Computed values

- tetragonal YSi₂(001)/hexagonal BeO(101̄0): r2SCAN+rVV10 with HSE06 band edges (remark: this method failed a lab check: a barrier's change between two metals on one substrate) ΦBn 4.84 eV, ΦBp 4.76 eV
- Bi₂S₂Se (space group #166): r2SCAN+D4 mean atomic volume 27.4 Å3/atom
- F-43m YNiSb(100) on P21/c La2SiO5(010): r2SCAN+rVV10 with HSE06 band edges band offset VBM(YNiSb) − VBM(La₂SiO₅) 3.89 eV, band offset CBM(YNiSb) − CBM(La₂SiO₅) -1.95 eV
- interface of AlAs with Ge on Cd₀.₆₂₅Mg₀.₃₇₅S(110): HSE06 + SOC (remark: this method failed a lab check: barrier for electrons) band offset CBM(Ge) − CBM(AlAs) -0.409 eV [experimental value: the interface of Ge with AlAs: conduction band offset 0.55 eV (AlAs's edge is the higher, 300 K)]